Simulation summary

formula	symmetry	system	theory	net magnetic moment [μB per atom]
MnMg4O5	R-3m	-0.8% strain applied along the [0001] axis	PBE+U	0.50
NiCl2	Fm-3m	-	rev-vdW-DF2	0.67
Mn2CuS4	Fd-3m	1.5 GPa	DFT (r2SCAN)	1.00
Cu2NCl	P3m1	-	DFT-PBEsol	0.16
MnPS3	C2/m	ε_biax = +2% in the (001) plane	AM05	0.00
O3-type RuNaO2	-	-	DFT (r2SCAN)	0.25
Mn2AuIn	P4/mmm	+2% biaxial strain in the (110) plane	DFT-PBE	0.00
Al4Ni2PtCo	I4/mmm	ε_biax = -1.5% in the (001) plane	DFT-PBEsol	0.11